Computed values

compound & symmetry & method & remark & result \\
\hline
PbSi$_5$C$_6$ & #156 & PET-MAD-S 1.6 (machine-learned potential) & without LO-TO splitting & maximum zone-center phonon frequency (no LO-TO splitting) 899 cm⁻¹ \\
InSbS$_3$ & #160 & HSE06@PBE & - & calculated minimum direct band gap 1.166 eV \\